Simulation summary

GW (G0W0@HSE06) gives CH4N2S (Pmc21) a computed E_g^dir of 6.342 eV.